First-principles data

The (10-17) surface of Al3Mo8N16 (R-3m) was studied in r2SCAN, where its surface energy equals 2.27 J/m2.